Simulation summary

| formula | case | functional | remark | result |
|---|---|---|---|---|
| Si(100)-(2×1), with one H on each dimer atom | etch step (*Si)2(*SiH)Si(OH) + H2O(g) + H2O(g) → (*Si)2Si(OH)2 + *SiH2 + H2O(g) (H2O breaking the Si-Si dimer bond, with a second H2O as the proton's relay), 1.18 nm² cell | r2SCAN+rVV10 | not checked against measurements | co-adsorption energy of both molecules before reaction (negative if bound) -0.91 eV; energy of the separated products relative to the separated reactants -1.10 eV; E(adsorbed products) − E(separated reactants) -1.37 eV; E_des of the gaseous product 0.27 eV |
| amorphous SiO2 with a surface OH concentration of 4.1 × 10¹⁴ cm⁻² | etch step (*O)3SiCl + HCl(g) + H2O(g) → (*O)2SiCl2 + *OH + H2O(g) (HCl breaking the Si-O back bond, with H2O as the proton's relay), reaction site: Si, initial bonds to O: 1.60, 1.62 and 1.64 Å, to Cl: 2.04 Å, bond broken: 1.64 Å, cell area: 1.45 nm² | rev-vdW-DF2//r2SCAN+rVV10 | not checked against measurements; one patch of a glass that a learned potential made; one site of one small amorphous model; the reference surface relaxed to a lower form; the surface is metastable, as it has a lower form | co-adsorption energy of the two reactant molecules (negative if bound) -1.05 eV; E_rxn (non-interacting products minus non-interacting reactants) -0.87 eV; energy of the separated products relative to the separated reactants for the best site found -0.93 eV; final-state energy relative to the separated reactants (products still adsorbed) -1.67 eV; desorption energy of the gas-phase product 0.79 eV |